Simulation summary

| formula | space group | system | functional | isotropic hyperfine coupling constant for ⁹Be [MHz] | ⁹Be anisotropic hyperfine parameter b (A∥ = a + 2b) [MHz] | ⁹Be quadrupole coupling constant [MHz] | spin density integrated over the atom's Voronoi cell [electrons] |
|---|---|---|---|---|---|---|---|
| diamond cubic Si | Fd-3m | interstitial Be, charge +1, spin 1/2, about D3d symmetry, nucleus: Be with 6 Si at 2.29 to 2.30 Å, part of the defect and with the most spin | r²SCAN on HSE06 geometries | -20.4 | -3.86 | 0.25 | 0.359 |
| α-gallium(III) nitride | - | beryllium-magnesium pair (Be_Ga–Mg_Ga), charge -1, spin 1/2, about C1 symmetry, nucleus: Be with 4 N at 1.79 to 1.83 Å, part of the defect, 1.83 Å from the atom with the most spin | r²SCAN on HSE06 geometries | 4.75 | -0.73 | 0.36 | -0.004 |